Q: What does HISS give for interstitial H in amorphous Sn-Zn oxide (Sn:Zn = 1:1) (155-atom sample no. 1) (remark: a learned potential made the glass; the activation energy is too high, to judge by measurements on In-Ga-Zn oxides)?
A: The long-range migration enthalpy Em from the ground-state site, q = +1 is 1.57 eV.